Within HSE06+MBD-FI (on r²SCAN+rVV10's structures), 3R-NbS2 (scheme: MBD-FI, parts: layers) is found to have a HSE06 exfoliation energy per unit area with many-body dispersion (MBD-FI) of 21.7 meV/Å². Within HSE06+MBD-FI (on r²SCAN's structures), Ge2Te3 (C2) (scheme: MBD-FI, parts: layers) is found to have a HSE06 exfoliation energy per unit area with many-body dispersion (MBD-FI) of 12.7 meV/Å². Within HSE06+MBD-FI, beta-InSe (P63/mmc) (scheme: MBD-FI, parts: layers) is found to have a HSE06 exfoliation energy per unit area with many-body dispersion (MBD-FI) of 11.4 meV/Å². Within HSE06+MBD-FI (on r²SCAN+D4's structures), α-GaGeTe (scheme: MBD-FI, parts: layers) is found to have a HSE06 exfoliation energy per unit area with many-body dispersion (MBD-FI) of 14.1 meV/Å².